r2SCAN predicts that MgGaAlSeS$_{2}$Te in P1, triclinic (+1.6% equibiaxial strain in (001)) has a lowest zone-centre optic mode frequency (negative when imaginary) of 75.21 1/cm, an average electronic part of the relative permittivity of 5.346 and a long-wavelength index of refraction (isotropic average) of 2.312.

PET-OMAD-S (machine-learned potential) predicts that CaPtSiN in P4/nmm has a K$_{0}$ of 127 GPa.

MACE-MPA-0 (machine-learned potential) predicts that Ba4YLu3O10 in C2 has a formation energy from the elements of -3.3 eV atom⁻¹.

optPBE-vdW gives Hg$_{3}$ZnSe$_{2}$Te$_{2}$ in R3m, rhombohedral a lowest zone-centre optic mode frequency (negative when imaginary) of 16.28 1/cm.

PET-OMat-S (machine-learned potential) gives TiCo$_{5}$S$_{6}$ in P-31m, trigonal an elastic-constant Debye temperature T$_{D}$ of 358.5 K.

r2SCAN predicts that Sc2RuPd in P4/mmm has a lattice parameter a of 3.254 Å, a unit cell dimension c of 6.415 Å, a theoretical density of 7.272 g/cm³ and a mean NN distance of 2.783 Å.

HSE12 predicts that BaCuAgVS$_{4}$ in C2, monoclinic (remark: doubtful) has a calculated energy gap of 1.2 eV.

r2SCAN gives Hf$_{3}$Sn in Pm-3n, cubic a formation energy from the elements of -0.2 eV atom⁻¹.

PBEsol gives Hf$_{5}$Sc$_{3}$In in Fmm2, orthorhombic an average volume per atom of 22 Å3/atom.

rMS-RPBEl gives Pd$_{2}$AgZn in P4/mmm, tetragonal (in the unit cell of Au$_{2}$AgZn) (remark: doubtful) an average v$_{F}$ of 9.312 10⁵ m/s.

r2SCAN predicts that CdHg$_{2}$Zn$_{2}$Se$_{5}$ in R3m, rhombohedral (remark: doubtful: the gap is so narrow that the bands may be inverted) has a hole effective mass m$_{h}$* harmonically averaged over directions of 0.106 m₀.

PET-OMAD-S (machine-learned potential) predicts that AgCuBi in I4mm, tetragonal has an average volume per atom of 19 Å3/atom.

LDA gives Cd$_{2}$CoSn in P6$_{3}$/mmc, hexagonal a density of states within about 0.2 eV of the Fermi energy of 0.368 states/eV per atom.

r²SCAN+D3(BJ) gives Hf$_{3}$GeO$_{8}$ in Pmmm, orthorhombic an ε(0) of 26.

r²SCAN+D3(BJ)-ATM predicts that BaHfAs$_{2}$O$_{8}$ in C2/m, monoclinic has an average volume per atom of 16 Å3/atom.

rMGGAC gives Si$_{2}$CGe in P6$_{3}$mc, hexagonal a density of states within about 0.2 eV of the Fermi energy of 0.116 states/eV per atom.

AM05 predicts that TiNi$_{2}$Si in P6$_{3}$/mmc, hexagonal (in the unit cell of ScNi$_{2}$Si) has a density of states within about 0.2 eV of the Fermi energy of 0.843 states/eV per atom.

LDA gives RbKCaH4 in I4mm (+1.8% shear strain between [001] and [100]) a strain energy E$_{s}$ of 0.197 meV per atom and a stress in shear of 0.194 GPa.

r2SCAN predicts that cubic Mn$_{2}$RuSn in F-43m, cubic (-1% equibiaxial strain in (111)) has a lowest zone-centre optic mode frequency (negative when imaginary) of 146.2 1/cm.

PBEsol0+SOC predicts that CsSbSTe in R3m, rhombohedral has a lowest zone-centre optic mode frequency (negative when imaginary) of -25.63 1/cm.

PBEsol predicts that Ir$_{7}$Al in Fm-3m, cubic has a Poisson's ratio ν$_{H}$ in the Hill approximation of 0.252, a longitudinal wave speed c$_{L}$ in a polycrystal of 5.548 km/s, a polycrystalline transverse sound velocity of 3.194 km/s and an elastic-constant Debye temperature T$_{D}$ of 438.5 K.

PBEsol gives cerium nickel borocarbide in I4/mmm, tetragonal an average volume per atom of 11 Å3/atom.

PBEsol predicts that Ti$_{3}$ZnCo$_{2}$ in P4/mmm, tetragonal has a theoretical density of 6.765 g/cm³, a mean NN distance of 2.564 Å, a lattice parameter a of 2.991 Å, a unit cell dimension c of 8.971 Å and a ⟨d⟩ from the Zn site to its 14 NNs of 2.825 Å.

SevenNet-0 (machine-learned potential) predicts that Ca$_{2}$PtAuP$_{2}$ in P-6m2, hexagonal (+3% equibiaxial strain in (001)) has a lowest zone-centre optic mode frequency (negative when imaginary) of 25.14 1/cm.